Crystal	Space group	Theory	Density of states within about 0.2 eV of the Fermi energy [states/eV per atom]
Nb5Co	Cmmm	HSE12	0.645